{"compound": "Heusler Fe2VSi", "method": "Meep, on r2SCAN", "wire-grid extinction ratio at 365 nm [dB]": 34.6, "wire-grid transmittance at 365 nm [%]": 68}
{"compound": "NaNbO2", "space_group": "P63/mmc, #194", "method": "Meep, on r2SCAN with the gap of HSE06", "wire-grid extinction ratio at 365 nm [dB]": 17.1, "wire-grid transmittance at 365 nm [%]": 73}
{"compound": "CuMgVO4", "space_group": "Cmcm, #63", "method": "Meep, on r2SCAN+U with the gap of HSE06", "wire-grid extinction ratio at 365 nm [dB]": 8.2, "wire-grid transmittance at 365 nm [%]": 80}
{"compound": "Th2Hg", "space_group": "I4/mcm, #140", "method": "Meep, on r2SCAN", "wire-grid extinction ratio at 365 nm [dB]": 21.5, "wire-grid transmittance at 365 nm [%]": 67}
{"compound": "TiCo6Ni", "space_group": "Fm-3m, #225", "method": "Meep, on r2SCAN", "wire-grid extinction ratio at 365 nm [dB]": 31.9, "wire-grid transmittance at 365 nm [%]": 67}
{"compound": "CdI2-type HfTe2", "method": "Meep, on r2SCAN+D4", "wire-grid extinction ratio at 365 nm [dB]": 11.2, "wire-grid transmittance at 365 nm [%]": 76}
{"compound": "Zr6Mn7", "space_group": "C2/m, #12", "method": "Meep, on r2SCAN+rVV10", "wire-grid extinction ratio at 365 nm [dB]": 28.7, "wire-grid transmittance at 365 nm [%]": 66}
{"compound": "HoTi6Sn4", "space_group": "R-3m, #166", "method": "Meep, on r2SCAN+rVV10", "wire-grid extinction ratio at 365 nm [dB]": 27.8, "wire-grid transmittance at 365 nm [%]": 65}
{"compound": "La2Pt3Ge", "space_group": "R-3m, #166", "method": "Meep, on r2SCAN", "wire-grid extinction ratio at 365 nm [dB]": 24.2, "wire-grid transmittance at 365 nm [%]": 65}
{"compound": "AgNbS2", "space_group": "P63mc, #186", "system": "gap: own, wavelength: 365, period: 100, width: 30, height: 150", "method": "Meep, on r2SCAN+rVV10", "wire-grid extinction ratio at 365 nm [dB]": 23.3, "wire-grid transmittance at 365 nm [%]": 68}
{"compound": "Hf4CN", "space_group": "I41md", "method": "Meep, on r2SCAN", "wire-grid extinction ratio at 365 nm [dB]": 21.6, "wire-grid transmittance at 365 nm [%]": 67}
{"compound": "Pr4Re6O19", "space_group": "I23, #197", "method": "Meep, on r2SCAN", "wire-grid extinction ratio at 365 nm [dB]": 3.8, "wire-grid transmittance at 365 nm [%]": 90}